Calculated properties

At the DFT (r2SCAN) level, MgIr2Si [Cmcm] shows a field gradient Vzz (Ir) of 4.24 ×10²¹ V/m² and a field gradient's asymmetry (Ir) of 0.72. According to r²SCAN+rVV10, AuSb₄ [P2₁/c, no. 14] has a field gradient Vzz (Au) of 10.2 ×10²¹ V/m², a field gradient's asymmetry (Au) of 0.84, a quadrupole coupling size (Au) of 136 MHz and a highest NQR line (Au) of 75.3 MHz. At the DFT (r2SCAN) level, Nb₃Au₂ [I4/mmm, no. 139] shows a field gradient Vzz (Au) of -20.1 ×10²¹ V/m², a field gradient's asymmetry (Au) of 0.00, a quadrupole coupling size (Au) of 266 MHz and a highest NQR line (Au) of 133 MHz. At the DFT (r2SCAN) level, V₂RuPt₂ [C2/m, no. 12] shows a field gradient Vzz (Pt) of -4.59 ×10²¹ V/m² and a field gradient's asymmetry (Pt) of 0.41. According to DFT (r2SCAN), Sr₃Ir₂Sn₂ [Pbcm, no. 57] has a field gradient Vzz (Ir) of 26.2 ×10²¹ V/m², a field gradient's asymmetry (Ir) of 0.98, a quadrupole coupling size (Ir) of 517 MHz and a highest NQR line (Ir) of 297 MHz. According to DFT (r2SCAN), Ni2AuSe3 [P-3m1] has a field gradient Vzz (Au) of -7.02 ×10²¹ V/m², a field gradient's asymmetry (Au) of 0.00, a quadrupole coupling size (Au) of 92.8 MHz and a highest NQR line (Au) of 46.4 MHz. According to DFT (r2SCAN), Ti2Mn2RhIrAl2 [P-4m2] has a field gradient Vzz (Ir) of 5.45 ×10²¹ V/m², a field gradient's asymmetry (Ir) of 0.30, a quadrupole coupling size (Ir) of 108 MHz, a highest NQR line (Ir) of 54.6 MHz and a field gradient's asymmetry (Al) of 0.08. According to DFT (r2SCAN), Ba3Sr4In [P4/mmm] has a field gradient Vzz (In) of -5.77 ×10²¹ V/m², a field gradient's asymmetry (In) of 0.00, a quadrupole coupling size (In) of 108 MHz and a highest NQR line (In) of 18.0 MHz. According to DFT (r2SCAN), La₄Ag₂C [C2/m, no. 12] has a field gradient Vzz (C) of -0.68 ×10²¹ V/m² and a field gradient's asymmetry (C) of 0.15. At the DFT (r2SCAN) level, La₃Pt₂Ga₄ [C2/m, no. 12] shows a field gradient Vzz (Pt) of 53.2 ×10²¹ V/m² and a field gradient's asymmetry (Pt) of 0.09. At the DFT (r2SCAN) level, PtZn₂ [Immm, no. 71] shows a field gradient Vzz (Pt) of 12.6 ×10²¹ V/m² and a field gradient's asymmetry (Pt) of 0.93. At the DFT (r2SCAN) level, PtCu6Zn [P4/mmm] shows a field gradient Vzz (Pt) of 6.24 ×10²¹ V/m² and a field gradient's asymmetry (Pt) of 0.00.